amorphous Si3N4 with 4.3×10¹⁴ cm⁻² NH2 and 4.3×10¹⁴ cm⁻² NH, reaction [C5H7O2]* + MoCp2H2 → H* + [C5H7O2]MoH(C5H5)2 (MoCp2H2 = bis(cyclopentadienyl)dihydridomolybdenum) at a full inhibitor layer of acetylacetone (enol) (bound by Hacac + NH2* → C5H7O2* + NH3; 3.4 per nm²), in-plane cell area 1.16 nm², pressure of the gas 10 Pa | transition-state theory on r²SCAN+rVV10 (remark: not checked against measurements; a structure isn't fully relaxed; from a constrained structure, not a true saddle; its edge-sharing tetrahedra may be unusually reactive; one patch of a glass that a learned potential made; the slab has a lower form; with estimated vibrations) | Arrhenius activation energy E_a with the adsorbed state as initial state, T = 250 °C: 6.29 eV | log10 of the frequency factor for reaction of the adsorbed molecule in s⁻¹ at 250 °C: 11.5 | log k (base 10, k in s⁻¹) for the surface reaction from the adsorbed state at 250 °C: -49.1 | log10 γ (γ = reaction probability per collision) at 250 °C: -60.7
bare Ru(0001), reaction Hf(NMe2)4 → C8H23HfN4* + H* (by C-H scission; Hf(NMe2)4 = tetrakis(dimethylamido)hafnium) at a full inhibitor layer of butanal (bound by butanal → C4H7O* + ½ H2; 3.8 per nm²), less one molecule per cell,, 1.57 nm² cell, gas at 10 Pa | transition-state theory on rev-vdW-DF2//r²SCAN+rVV10 (remark: not checked against measurements; with estimated vibrations) | Arrhenius activation energy E_a with the adsorbed state as initial state, T = 250 °C: 0.40 eV | log k (base 10, k in s⁻¹) for the surface reaction from the adsorbed state at 250 °C: 9.2 | base-10 logarithm of the reverse rate coefficient in s⁻¹ at 250 °C: 7.8 | log10 γ (γ = reaction probability per collision) at 250 °C: -8.2
methylated amorphous SiO2 (a model of SiOCH), with 2.8 Si-CH3 and 1.4 OH per nm², reaction O-H* + SiH(NMe2)3 → O-SiH(NMe2)2* + HNMe2 (SiH(NMe2)3 = tris(dimethylamino)silane), 1.45 nm² cell, gas at 10 Pa | transition-state theory on ωB97M-V//r²SCAN+rVV10 (remark: r2SCAN+rVV10 missed its lab check on sticking probabilities; a higher saddle may lie on the way; one patch of a glass that a learned potential made; the slab may have a lower form) | Arrhenius activation energy E_a with the adsorbed state as initial state, T = 250 °C: 0.53 eV | log k (base 10, k in s⁻¹) for the surface reaction from the adsorbed state at 250 °C: 6.2 | base-10 logarithm of the reverse rate coefficient in s⁻¹ at 250 °C: 10.1 | log10 γ (γ = reaction probability per collision) at 250 °C: -4.9
amorphous Al2O3 surface with an OH density of 7.2 nm⁻², reaction OH* + OctSH → C8H17S* + H2O (OctSH = 1-octanethiol), in-plane cell area 2.22 nm², pressure of the gas 10 Pa | transition-state theory on HSE06-D3(BJ)//r²SCAN+rVV10 (remark: r2SCAN+rVV10 missed its lab check on sticking probabilities; a lower path may exist; one patch of a glass that a learned potential made; the slab has a lower form) | Arrhenius activation energy E_a with the adsorbed state as initial state, T = 250 °C: 1.06 eV | log k (base 10, k in s⁻¹) for the surface reaction from the adsorbed state at 250 °C: 1.9 | base-10 logarithm of the reverse rate coefficient in s⁻¹ at 250 °C: 11.4 | log10 γ (γ = reaction probability per collision) at 250 °C: -5.1
bare TiN(100), reaction TiCl4 → TiCl3* + Cl* at a full inhibitor layer of butanethiol (bound by BuSH → C4H9S* + ½ H2; 5.6 per nm²), 1.78 nm² cell, gas at 10 Pa | transition-state theory on rev-vdW-DF2//r²SCAN+rVV10 (remark: not checked against measurements; from a constrained structure, not a true saddle; the inhibitors move aside, over an unknown barrier; the reference layer relaxed to a lower form; the top may be a constrained point on the way into the layer; with estimated vibrations) | Arrhenius activation energy E_a with the adsorbed state as initial state, T = 250 °C: 2.85 eV | log k (base 10, k in s⁻¹) for the surface reaction from the adsorbed state at 250 °C: -15.4 | log10 of the one-way (forward) rate per site in s⁻¹ at 250 °C, with no reverse reaction: -25.3
pristine Mo(110), reaction Mo(C6H6)2 → C12H11Mo* + H* (by C-H scission), in-plane cell area 1.12 nm², pressure of the gas 10 Pa | transition-state theory on r²SCAN+rVV10 (remark: this method missed its lab check on sticking probabilities; crowded by its periodic images; the adsorbed molecule has a nearly broken bond) | Arrhenius activation energy E_a with the adsorbed state as initial state, T = 250 °C: 1.07 eV | log10 of the frequency factor for reaction of the adsorbed molecule in s⁻¹ at 250 °C: 13.3 | log k (base 10, k in s⁻¹) for the surface reaction from the adsorbed state at 250 °C: 2.9
pristine W(110), reaction Mo(PhEt)2 → C16H19Mo* + H* (by C-H scission; Mo(PhEt)2 = bis(ethylbenzene)molybdenum) at a full inhibitor layer of butanal (bound by butanal → C4H7O* + ½ H2; 4.0 per nm²), in-plane cell area 1.48 nm², pressure of the gas 10 Pa | transition-state theory on r²SCAN+rVV10 (remark: not checked against measurements; with estimated vibrations) | Arrhenius activation energy E_a with the adsorbed state as initial state, T = 250 °C: 1.77 eV | log10 of the frequency factor for reaction of the adsorbed molecule in s⁻¹ at 250 °C: 11.6 | log k (base 10, k in s⁻¹) for the surface reaction from the adsorbed state at 250 °C: -5.4 | base-10 logarithm of the reverse rate coefficient in s⁻¹ at 250 °C: 3.6 | log10 γ (γ = reaction probability per collision) at 250 °C: -17.2
amorphous HfO2 with 6.7 OH per nm², reaction O-H* + HfCp(NMe2)3 → O-Hf(C5H5)(NMe2)2* + HNMe2 (HfCp(NMe2)3 = (cyclopentadienyl)tris(dimethylamido)hafnium) at a full inhibitor layer of methanesulfonic acid (bound by MeSO3H + OH* → CH3SO3* + H2O; 4.2 per nm²), less one molecule per cell,, 1.19 nm² cell, gas at 10 Pa | transition-state theory on ωB97M-V//r²SCAN+rVV10 (remark: not checked against measurements; a spectator ligand has slipped on or left its metal; an unconfirmed saddle; one patch of a glass that a learned potential made; the reference layer relaxed to a lower form; with estimated vibrations) | Arrhenius activation energy E_a with the adsorbed state as initial state, T = 250 °C: 1.56 eV | log k (base 10, k in s⁻¹) for the surface reaction from the adsorbed state at 250 °C: -7.0 | log10 γ (γ = reaction probability per collision) at 250 °C: -18.9
bare Cu(111), reaction [CH3S]* + Hf(NMe2)4 → NMe2* + [CH3S]Hf(NMe2)3 (Hf(NMe2)4 = tetrakis(dimethylamido)hafnium) at a full inhibitor layer of methanethiol (bound by MeSH → CH3S* + ½ H2; 6.1 per nm²), less one molecule per cell,, 1.48 nm² cell, gas at 10 Pa | transition-state theory on r²SCAN+rVV10 (remark: not checked against measurements; with estimated vibrations) | Arrhenius activation energy E_a with the adsorbed state as initial state, T = 250 °C: 0.70 eV | log10 of the frequency factor for reaction of the adsorbed molecule in s⁻¹ at 250 °C: 13.1 | log k (base 10, k in s⁻¹) for the surface reaction from the adsorbed state at 250 °C: 6.4 | base-10 logarithm of the reverse rate coefficient in s⁻¹ at 250 °C: 9.9 | Arrhenius activation energy for product desorption into the gas phase at 250 °C: 1.35 eV | log10 of the attempt frequency for desorption of the volatile product in s⁻¹ at 250 °C: 21.0